1. rhombohedral Sc2Co3Al (space group R-3m, no. 166), Si substitutional on Al (SiAl), 1 in every 4 substituted: HISS electronic density of states near the Fermi level (within about 0.4 eV) 0.534 states/eV per atom
2. HfNbO4 (space group P-421m), N substituting for O (next to 2 Hf and 1 Nb), 1 in 16: SOGGA electronic density of states near the Fermi level (within about 0.4 eV) 0.490 states/eV per atom
3. hexagonal PdS (space group P63/mmc, no. 194): PBEsol electronic density of states near the Fermi level (within about 0.4 eV) 0.557 states/eV per atom
4. tetragonal FeGa5 (space group I4/mcm, no. 140), Al substitutional on Fe (AlFe), 1 in every 8 substituted: r2SCAN electronic density of states near the Fermi level (within about 0.4 eV) 0.393 states/eV per atom, near-E_F spin polarization -35.70 %, largest atomic spin magnetic moment 1.906 μ_B